Simulation summary

compound  space group  system  functional  remark  result
Si3Ge2Sn  Imm2  [100] axis strained uniaxially by -1.6%  DFT-LDA  -  volume per atom 22.1 Å^3/atom
vacancy-ordered double perovskite K2PtBr6  Fm-3m  -1.5% biaxial strain in the (001) plane  DFT (PBE)  -  calculated VBM–CBM gap 0.68 eV
Rb2K3Cl5  C2/m  +1% biaxial strain parallel to (001)  DFT (PBEsol)  doubtful  directionally averaged hole effective mass (harmonic mean) 1.360 mₑ
Ni2GaAs  Pmc21  -  vdW-DF-cx  -  DOS within ~0.2 eV of E_F 0.377 states/eV per atom